Computed values

formula	system	theory	remark	⁶⁷Zn NQCC (C_Q) [MHz]	EFG tensor asymmetry
amorphous InGaZnO4 cooled from the melt at 270 K/ps	Zn atom (neighbours O at 1.89, 1.90, 2.02 and 2.10 Å; nearest metal Ga at 2.73 Å; 2.56 Å from the defect) at interstitial H (charge +1; as a hydroxyl; nearest metals Ga at 2.4 Å, Zn at 2.4 Å, Zn at 2.6 Å, Zn at 2.9 Å and Zn at 3.2 Å)	r²SCAN	such values missed their lab check; a learned potential made the glass	-25.3	0.78